Simulation summary

compound & system & theory & remark & result \\
\hline
O$_3$* → O$_2$* + O* on Ru(10$\bar{1}$5) with 8.9 × 10¹⁴ O atoms/cm² present beforehand & surface cell area 1.35 nm² & harmonic transition-state theory on r2SCAN+rVV10//rev-vdW-DF2 & the same calculation in rev-vdW-DF2 missed its lab check on clean surfaces' barriers; the layer rearranges into a higher form than its reference, and a lower one may exist; the search may have missed a lower arrangement of the layer; the barrier may be far too high, as the top wasn't joined to the reactant; any barrier to entering the layer is left out; no saddle, as the path falls straight to the products & log10 of the reactive sticking coefficient at 300 °C, neglecting site blocking by the layer 0.0 \\
reaction Ir(hfac)(CO)$_2$* → Ir(CF$_3$C(O)CC(CF$_3$)O)(CO)$_2$* + H* on Ir(111) precovered with 15.5 Zn per nm² & 1.61 nm² cell, hfac: hexafluoroacetylacetonate & harmonic transition-state theory on RPBE//rev-vdW-DF2 & may be too fast, as any rise to the separated fragments isn't counted & log10 of the reaction probability per gas-surface collision at 300 °C -33.1 \\